Simulation summary

Crystal	Symmetry	Case	Functional	Result
CrFe2Ir9	P-3m1, #164	-	HSE06	electronic density of states near the Fermi level (within about 0.4 eV) 0.549 states/eV per atom; DOS spin polarization near EF 28.15 %; max. atomic spin moment ms 3.688 Bohr magnetons
HfZr3Pd8	Immm, #71	-	PBEsol	electronic density of states near the Fermi level (within about 0.4 eV) 0.557 states/eV per atom; maximum phonon frequency at Γ (simulation cell) 197.5 cm⁻¹; ΔH_mix relative to HfPd2 (I4/mmm) and ZrPd2 (I4/mmm) -0.027 meV per atom
Mg3Hg3Zn2O8	P4mm	on the lattice of Mg3Cd3Zn2O8	HSE06	electronic density of states near the Fermi level (within about 0.4 eV) 0.031 states/eV per atom
MoNb5N6	P-62m, #189	-	PBEsol	electronic density of states near the Fermi level (within about 0.4 eV) 0.226 states/eV per atom; G_VRH 208.0 GPa; VRH Young's modulus 520.3 GPa; C11 627.6 GPa; C12 221.1 GPa; C13 195.0 GPa